First-principles data

- PtTiRb4H12 [P-3m1, No. 164]: PET-MAD-S 1.6+D3(BJ) (machine-learned potential) formation energy per atom -0.2 eV atom⁻¹
- L10 CuNi, -0.5% [110] uniaxial strain: DFT-LDA strain averaged over the two transverse directions 0.212 %